DFT results

Crystal; Symmetry; System; Method; Remark; Result
TaHfVN₃; P6̄; -; DFT (r2SCAN); -; volume per atom 11 A^3/atom
Ti₂Mo₂Pt; I4/mmm; -; rMS-RPBEl; -; electronic DOS in a window of about ±0.2 eV centered on the Fermi energy 0.542 states/eV per atom
Sc₂HfInC; P4/mmm; -; DFT (r2SCAN); -; min. optical phonon freq. at Γ (imag. as negative) 124.5 cm-1
RhGeO4; Cmmm; +2% uniaxial strain along [010], other dimensions held; DFT-LDA; -; min. optical phonon freq. at Γ (imag. as negative) 109.9 cm-1
NbSn; P2₁3; -; optPBE-vdW; -; calculated E_gap 0.0 eV
BN; Fmm2; +4.5% shear strain between [100] and [010]; vdW-DF3-opt2; -; "E_strained − E_unstrained 0.674 meV atom⁻¹; τ_shear 0.538 GPa"
TaNi; Cmcm; -; HSE12s; -; min. optical phonon freq. at Γ (imag. as negative) 114.9 cm-1
CsSeO₄; P1̄; -; HISS; without LO-TO splitting; highest-frequency Γ mode without LO–TO splitting 1048 cm-1
CaIrZn; Imma; -; hybrid DFT (HSE06); -; electronic DOS in a window of about ±0.2 eV centered on the Fermi energy 0.392 states/eV per atom
Sr₄ZnCdBi₄; Cm; +3.6% biaxial strain in the (001) plane; DFT (PBEsol); doubtful: the gap is so narrow that the bands may be crossed or inverted; calculated lowest direct band-gap energy E_dir 0.250 eV
TiRhCuAl; F4̄3m; -; DFT-LDA; -; "electronic DOS in a window of about ±0.2 eV centered on the Fermi energy 0.819 states/eV per atom; mean magnitude of the group velocity on the Fermi surface 2.792 10⁵ m/s"
TaNbP2; Pmm2; +1.5% biaxial strain in the (010) plane; r2SCAN+rVV10+SOC; -; volume per atom 16 A^3/atom